DFT results

We ran HSEsol on magnesium substituting for tin (Mg_Sn) in rutile tin(IV) oxide (lowest-energy configuration for each charge state) (remark: not checked against measurements) and found that its (0/-) level relative to the valence band maximum is 0.86 eV, its shift per unit pressure of the (0/-1) defect level measured from the valence band edge, ET − EV is -2 meV/GPa and its d[EC − ε(0/-1)]/dP is 56 meV/GPa.
We ran r2SCAN with HSE06 band edges on Fe on C's site in 4H-SiC (P63mc) (on the 2a site with 4 Si neighbours at a mean 1.89 Å) (remark: less sure for a partly filled d or f shell; the host's gap may be too narrow; this method missed its lab check) and found that its (2+/+) level relative to the valence band maximum is 1.06 eV, its (2+/+) level's depth below the conduction band minimum is 2.08 eV, its (+/0) level relative to the valence band maximum is 1.73 eV and its (+/0) level's depth below the conduction band minimum is 1.41 eV.
When N-doped amorphous In-Zn-O (one N_O, In:Zn = 1:1) (O site originally coordinated by two Zn at 1.86 and 1.88 Å and one In at 2.07 Å) is calculated with r2SCAN meta-GGA (remark: a learned potential made the glass; not checked against measurements, and a related check on crystals missed; one site in one model), the (+/-) level relative to the valence band maximum is 0.46 eV.
We ran rev-vdW-DF2 on substitutional defect Bi_S in an unsupported 1T-SnS2 sheet one monolayer thick (remark: the same atoms are lower as another defect; such values missed their lab check) and found that its (2+/+) level relative to the valence band maximum is -0.57 eV, its (2+/+) level's depth below the conduction band minimum is 2.05 eV and its position of the +2/+1 defect transition level relative to E_vac is -7.51 eV.
We ran DD-RSH-CAM on interstitial Cl in 2H-WS2 (P63/mmc) (remark: a lower state may be missing; this method missed its lab check) and found that its (+/-) level relative to the valence band maximum is 0.38 eV and its (+/-) level's depth below the conduction band minimum is 1.24 eV.
We ran DD-RSH-CAM on germanium substituting for phosphorus (Ge_P) in cubic aluminum monophosphide (remark: this method missed its lab check) and found that its (+/0) level relative to the valence band maximum is 0.47 eV, its (+/0) level's depth below the conduction band minimum is 2.02 eV, its (0/-) level relative to the valence band maximum is 1.01 eV and its (0/-) level's depth below the conduction band minimum is 1.48 eV.
We ran r2SCAN+rVV10 on substitutional defect Au_Se in an unsupported InSe sheet one monolayer thick (remark: such values missed their lab check) and found that its (0/-) level relative to the valence band maximum is 1.96 eV, its (0/-) level's depth below the conduction band minimum is 0.11 eV and its position of the 0/-1 defect transition level relative to E_vac is -4.30 eV.
When Mn on Mo's site in free-standing monolayer 2H-MoTe2 is calculated with rev-vdW-DF2 (remark: its spin or shape changed in this method; such values missed their lab check), the (+/0) level relative to the valence band maximum is 0.20 eV, the (+/0) level's depth below the conduction band minimum is 0.90 eV, the position of the +1/0 defect transition level relative to E_vac is -4.88 eV, the (0/-) level relative to the valence band maximum is 0.93 eV, the (0/-) level's depth below the conduction band minimum is 0.18 eV and the position of the 0/-1 defect transition level relative to E_vac is -4.15 eV.
We ran HSE06 hybrid DFT on free-standing ML β-ZrNCl containing one N_Cl point defect (remark: one charge is never the lowest in HSE06 (negative U); such values missed their lab check) and found that its (0/-) level relative to the valence band maximum is 2.50 eV, its (0/-) level's depth below the conduction band minimum is 0.39 eV, its position of the 0/-1 defect transition level relative to E_vac is -4.93 eV, its (-/2-) level relative to the valence band maximum is 1.79 eV, its (-/2-) level's depth below the conduction band minimum is 1.11 eV and its position of the -1/-2 defect transition level relative to E_vac is -5.64 eV.
We ran r2SCAN meta-GGA on one Mo interstitial in carbon-doped oxide (SiCOH) with a methyl-to-Si ratio of 1/3 (mean over the most stable site of each cell) (remark: not checked against measurements; the glass is a bond-switching model) and found that its (2+/+) level relative to the valence band maximum is 1.98 eV and its (+/0) level relative to the valence band maximum is 3.54 eV.
When N occupying the oxygen site in amorphous 4:1:1 In-Ga-Zn oxide (site: O, original coordination: 4 In (2.14, 2.18, 2.24, 2.40 Å)) is calculated with HSE06 hybrid DFT (remark: a learned potential made the glass; not checked against measurements, and a related check on crystals missed; one site in one model), the (+/-) level relative to the valence band maximum is 1.51 eV.
We ran G₀W₀@r2SCAN + r2SCAN relaxation energies on As on N's site in α-Si3N4 (P31c) (on the 6c site with 3 Si neighbours at a mean 1.73 Å) (remark: a charge may not be stable; an unsure finite-size correction; the carriers may be the host's own; the host's gap may be too narrow; not converged with the cell's size; not checked against measurements) and found that its (4+/2+) level relative to the valence band maximum is 0.04 eV.